Computed values

[r2SCAN+rVV10] BeSnN2 in P3m1: theoretical band gap = 2.91 eV
[r2SCAN meta-GGA] ZnAl3SnAs5 in C222: bulk elastic modulus = 69 GPa
[r2SCAN meta-GGA] aluminum arsenide in P4_2/mnm: elastic shear modulus = 30 GPa, Young's modulus E = 78 GPa; vs expt.: AlAs (F-43m): shear modulus 44 GPa, Young's modulus 116 GPa
[r2SCAN meta-GGA] LiNi2Sn2 in P-3m1: magnetic moment = 0.00 μ_B/atom
[r2SCAN meta-GGA] Co5Au2Al6 in P4/mmm: cell volume per atom = 12.5 Å³/atom
[HSE06 hybrid DFT] BaSrSmGaS5 in Ima2 (remark: 4f levels left out): theoretical smallest direct band-gap energy Eg,dir = 2.74 eV, theoretical E_gap with SO coupling = 2.73 eV
[r2SCAN meta-GGA] Os2TiGe in Fm-3m, elements: metals: formation energy E_f of the most favorable swap defect between two different elements = 0.68 eV
[r2SCAN meta-GGA] La3Ni8P8 in P4/mmm, (001) facet: r2SCAN energy change on adsorption of H2S without dissociation = -0.11 eV
[r2SCAN meta-GGA] Ni13Pd3B in R-3m: formation energy = 0.02 eV per atom
[r2SCAN+rVV10] CuZn2AlTe4 in I-42m: cell volume per atom = 27.7 Å³/atom
[r2SCAN meta-GGA] Hf5Ta2C6O2 in R-3m: bulk elastic modulus = 141 GPa
[DFT (PBEsol)] rutile (titanium dioxide): crystal density = 4.28 g/cc, E_compound − E_competing phases = 21 meV atom⁻¹; vs expt.: density 4.24 g/cm³ (rutile)